formula & symmetry & functional & result \\
\hline
C16H18FNO2 & C2 & r²SCAN+rVV10 & electron effective mass along [010] 12 m₀; electron effective mass along an axis tilted 10 degrees from [10−1] 15 m₀; electron effective mass along an axis tilted 23 degrees from [101] 26 m₀ \\
ordered Ni3Sn0.25Ge0.75 & P4/mmm & r²SCAN & elastic tensor component C11 302 GPa; elastic tensor component C12 157 GPa; elastic tensor component C13 161 GPa; elastic tensor component C33 300 GPa; elastic tensor component C44 116 GPa; elastic tensor component C66 115 GPa \\
AlCrTiO6 & P42nm & r²SCAN+U & product of resistivity and electron mean free path along the least favourable axis 712 ×10⁻¹⁶ Ω m²; transport spin polarization Pt 100 % \\
ZrTe2Br5 & C2/m & r²SCAN+rVV10 & ΔE(VB1–VB2) 0.05 eV \\